Q: What does DFT (r2SCAN) give for the (111) surface of IrPt4Cu9Ga2 [I4/mmm] (remark: on (111), C next to Ir, H to Ir and Pt)?
A: The energy of CH4's fragments side by side in r2SCAN is -0.24 eV.

Q: What does DFT (PBEsol) give for Pt₄Ag₆F [P2/m]?
A: The magnetic moment is 0.00 μB/atom.

Task: estimate the DFT (r2SCAN) result for NiTa₂O₆ [P4₂/mnm].
Answer: density 8.45 g/cm³, energy above competing phases -32 meV/atom and cohesive energy 6.87 eV/atom

Q: What does DFT (r2SCAN) give for the (010) surface of Pb2HfO6 [P2/c]?
A: The ionization potential is 7.38 eV.

Task: estimate the hybrid DFT (HSE06) result for YAgTe₂ [P4̄2₁m].
Answer: calculated band gap 1.45 eV

Q: What does hybrid DFT (HSE06) give for CuSi2P3 [Cc]?
A: The magnetic moment is 0.00 μB/atom.

Q: What does r²SCAN+rVV10 give for Sr6Mg2As2Te5 [R-3m]?
A: The volume is 32.8 Å³/atom.

Q: What does DFT (r2SCAN) give for the (112) surface of Ni4Pt7 [P-1]?
A: The work function is 5.29 eV.